First-principles data

Within PBEsol, AgCd2GaSe4 [I-42m] is found to have a CBM effective mass of 0.04 m0.